First-principles data

formula & symmetry & system & method & ΔV/V [%] \\
\hline
Bi3InS6 & R3m & at 1 GPa & r2SCAN+D3(BJ) & -2.683 \\